- Al₂In₂PAs₃ (Cm): GGA-PBEsol cell volume per atom 24.6 Å^3/atom
- indium bismuth chloride InBiCl₆ (P312): BEEF-vdW (remark: without LO-TO splitting) highest-frequency Γ mode without LO–TO splitting 242 cm^-1
- Al₄NP₂As (Pmm2): GGA-PBEsol (remark: without LO-TO splitting) highest-frequency Γ mode without LO–TO splitting 514 cm^-1
- NbV3Pd8 (C2/m): PET-MAD-S 1.6 (machine-learned potential) (remark: without LO-TO splitting) highest-frequency Γ mode without LO–TO splitting 232 cm^-1
- RbLi₂PSe₄ (I4̄2m): PET-OMat-S (machine-learned potential) bulk modulus K 23 GPa
- YScS3 (C2/m): r2SCAN+D3(BJ) (remark: doubtful) CBM effective mass 0.73 m_e
- K₂PbSnBi₂ intermetallic (P3m1): TASK hole effective mass (harmonic mean over directions) 0.304 m_e
- Ta₃Au intermetallic (P4/mmm): r²SCAN average DOS within approximately ±0.2 eV of the Fermi level 0.863 states/eV per atom, avg. Fermi velocity vF 3.769 10⁵ m/s, polarization-averaged intraband plasma energy 4.895 eV, unscreened plasma energy in the basal plane 4.832 eV, c-axis Drude plasma frequency 5.019 eV, ρ × λ (directional average) 9.552 10⁻¹⁶ Ω m²